Simulation summary

compound & symmetry & case & functional & remark & isotropic ¹³⁹La hyperfine coupling a [MHz] & axial ¹³⁹La hyperfine coupling b (A∥ = a + 2b) [MHz] \\
\hline
hexagonal lanthanum sesquioxide & No. 164 & Ge–Si defect pair (GeLa–SiLa), charge -1, spin 1/2, about C1 symmetry, nucleus: La with 7 O at 2.39 to 2.88 Å, 3.48 Å from the atom with the most spin & PBEsol on HSE06 geometries & this charge is never the stable one; the isotropic part lacks core polarization & 59.7 & 12.6 \\